We ran r2SCAN meta-GGA on a Zn atom (neighbours O at 1.90 and 1.95 Å; nearest metal Ga at 2.82 Å; 1.78 Å from the defect) at an O vacancy holding one H (charge 0; as H on metal; the missing O was bonded to 1 Ga and 3 Zn; nearest metals Zn at 1.8 Å, Ga at 1.8 Å, Zn at 2.9 Å, Zn at 3.4 Å and Zn at 3.4 Å) in In-Ga-Zn oxide (amorphous, 1:1:2 metal atomic ratio) (remark: a learned potential made the glass; this form is never the stable one in HSE06) and found that its Ns↑ − Ns↓ in the atom's PAW sphere is 0.058 electrons, its spin-up minus spin-down p occupancy of the atom's PAW sphere is 0.056 electrons and its d-orbital spin population in the atom's PAW sphere is 0.015 electrons.

We ran LAK on r2SCAN geometries on a Zn atom (neighbours O at 1.86, 1.91 and 2.00 Å; nearest metal Ga at 2.82 Å; 1.96 Å from the defect) at an O vacancy (charge +1; the missing O was bonded to 2 In, 1 Ga and 1 Zn; nearest metals Ga at 1.5 Å, Zn at 2.0 Å, In at 2.1 Å, In at 2.6 Å and Zn at 3.3 Å) in amorphous InGaZnO4 (cooled at 3 K/ps) (remark: a learned potential made the glass; this form is never the stable one in HSE06) and found that its Ns↑ − Ns↓ in the atom's PAW sphere is 0.021 electrons, its spin-up minus spin-down p occupancy of the atom's PAW sphere is 0.042 electrons and its d-orbital spin population in the atom's PAW sphere is 0.013 electrons.